Simulation summary

With DFT (r2SCAN), we obtain for a neutral nickel-site vacancy (site 4 of 4) in MgZr3Ni8 in Cm (simulation box of 36 atoms) a density of states within about 0.4 eV of the Fermi level of 0.771 states/eV per atom.

With DFT-LDA, we obtain for Ni3AlAg2Cu9 in Cm (remark: doubtful: it includes the strain energy of another functional's geometry) a formation energy of 0.05 eV per atom.

Calculations on the (100) surface of Cs2PbBr4 in C2/m (6.2 Å film) with hybrid DFT (HSE06) yield a mean distance to the nearest neighbour of 3.200 Å, a distance between the film's outermost nuclei of 3.919 Å and a shortest distance between two atoms of 3.075 Å.

With DFT (r2SCAN), we obtain for the (010) surface of Mo2P3As in Cm (6.3 Å film) a surface energy of 2.29 J/m².

Calculations on GaAlAsSb in Pmm2 with r2SCAN+D3(BJ)-ATM yield a calculated band gap of 0.92 eV.

With DFT (r2SCAN), we obtain for La2ZnAg7 in Amm2 a mean distance from Ag to its 5 nearest neighbours of 2.731 Å.

Calculations on Ta16Ru2C9 in R3m (far pair) with SCAN+rVV10 yield a density of states within about 0.4 eV of the Fermi level of 0.394 states/eV per atom.

Calculations on Fe3GaAl2 in P4/mmm with DFT (PBEsol) yield a density of states within about 0.4 eV of the Fermi level of 1.116 states/eV per atom and a largest spin moment on one atom of 0.786 μB.

Calculations on La2FeAlO6 in I4/m with r2SCAN+rVV10 (remark: not the ground state; doubtful: it includes the strain energy of another functional's geometry) yield a formation energy of -3.25 eV per atom.

With hybrid DFT (HSE06), we obtain for NbMo3Cu2Al6 in P3m1 (remark: doubtful: it includes the strain energy of another functional's geometry) an energy of mixing from Nb2CuAl3 and Mo2CuAl3 in the P63/mmc structure of -11.93 meV/atom.

With AM05, we obtain for Ca4CdAu3Zn8 in Cm (remark: doubtful: it includes the strain energy of another functional's geometry) a formation energy of -0.32 eV per atom.

With hybrid DFT (HSE06), we obtain for antimony incorporated on the selenium sublattice (2-fold site) in Ag2TeSe4 in Pbam (1-in-16 replacement) (remark: doubtful: the cells may differ in a second way, such as a distortion that only some of them made, so their differences needn't come from the stated change) a substitution energy of -0.55 eV.

With BEEF-vdW, we obtain for Cu3AsSe4 in I-42m a density of states within about 0.4 eV of the Fermi level of 0.380 states/eV per atom.

With DFT (r2SCAN), we obtain for a La2ScAg(110) slab in P4mm (film thickness 15.1 Å) a work function of 2.94 eV.

With rVV10, we obtain for a nanosheet of Li2UBr6 in P-31c (1 ML) (remark: not the ground state) a net magnetic moment of 0.22 μB per atom.

With WC, we obtain for a neutral rhodium-site vacancy (next to 1 Au and 6 La) in La6Rh2CoAu in R3 (30-atom supercell, elemental reference states) (remark: doubtful: it includes the strain energy of another functional's geometry) a formation energy of 1.64 eV.